Simulation summary

## SnBaI4 (No. 12)
r2SCAN+rVV10 results
net magnetization: 0.00 Bohr magnetons per atom

## PbRh2La2 (No. 127)
r²SCAN results
formation energy from the elements: -0.77 eV atom⁻¹